crystal; symmetry; system; functional; remark; result
B1 MgO; -; Na_Mg-F_O complex, minimum-energy configuration at every charge state; HSE06; not checked against measurements; "lowest eigenvalue of the elastic dipole tensor in charge state 0 (positive for lattice expansion) 4.3 eV; P2 (q = 0), elastic dipole tensor eigenvalue with P1 ≤ P2 ≤ P3 (positive for expansion) 6.7 eV; elastic dipole tensor, max. principal value (q = 0, > 0 for expansion) 6.7 eV"
4H-SiC; -; O_C-N_C complex, minimum-energy configuration at every charge state; HSE06; "the pair may not be bound; not checked against measurements"; "lowest eigenvalue of the elastic dipole tensor in charge state +2, with the Fermi level at the VBM (positive for lattice expansion) -13.3 eV; elastic dipole P_mid (intermediate eigenvalue, positive for outward expansion of the crystal), charge +2, EF = VBM -3.3 eV; largest principal value of the elastic dipole tensor in charge state +2 with the Fermi level at the VBM (positive for lattice expansion) 11.9 eV"
ferroelectric orthorhombic HfO2; -; H_i-N_O complex, minimum-energy configuration at every charge state; DD-r2SCAN; not checked against measurements; "lowest eigenvalue of the elastic dipole tensor in charge state -2, with the Fermi level at the VBM (positive for lattice expansion) 1.9 eV; elastic dipole P_mid (intermediate eigenvalue, positive for outward expansion of the crystal), charge -2, EF = VBM 11.0 eV; largest principal value of the elastic dipole tensor in charge state -2 with the Fermi level at the VBM (positive for lattice expansion) 16.6 eV"
wurtzite GaN; -; Si_N center, minimum-energy configuration at every charge state; HSE06; not checked against measurements; "lowest eigenvalue of the elastic dipole tensor in charge state 0 (positive for lattice expansion) 16.5 eV; P2 (q = 0), elastic dipole tensor eigenvalue with P1 ≤ P2 ≤ P3 (positive for expansion) 23.0 eV; elastic dipole tensor, max. principal value (q = 0, > 0 for expansion) 25.2 eV"
cubic BN; F-43m; V_N-O_N complex, minimum-energy configuration at every charge state; r2SCAN; not checked against measurements; "lowest eigenvalue of the elastic dipole tensor in charge state 0 (positive for lattice expansion) -22.1 eV; P2 (q = 0), elastic dipole tensor eigenvalue with P1 ≤ P2 ≤ P3 (positive for expansion) -6.8 eV; elastic dipole tensor, max. principal value (q = 0, > 0 for expansion) 23.1 eV"
khatyrkite (Al2Cu); -; Ga_Al center; RPBE; not checked against measurements; "P_min, lowest principal value of the elastic dipole tensor Pij (P > 0 for expansion) 0.4 eV; middle principal value of the elastic dipole tensor Pij (positive = expands the crystal) 0.7 eV; highest principal component of the elastic dipole tensor, P_max (positive for expansion of the host) 0.8 eV"
α-Al2O3; R-3c; F_O-F_O complex, minimum-energy configuration at every charge state; r2SCAN; not checked against measurements; "lowest eigenvalue of the elastic dipole tensor in charge state -2, with the Fermi level at the VBM (positive for lattice expansion) 5.8 eV; elastic dipole P_mid (intermediate eigenvalue, positive for outward expansion of the crystal), charge -2, EF = VBM 25.2 eV; largest principal value of the elastic dipole tensor in charge state -2 with the Fermi level at the VBM (positive for lattice expansion) 41.0 eV"
α-MoSi2; I4/mmm; V_Si center; RPBE; not checked against measurements; "P_min, lowest principal value of the elastic dipole tensor Pij (P > 0 for expansion) -9.8 eV; middle principal value of the elastic dipole tensor Pij (positive = expands the crystal) -9.8 eV; highest principal component of the elastic dipole tensor, P_max (positive for expansion of the host) 10.7 eV"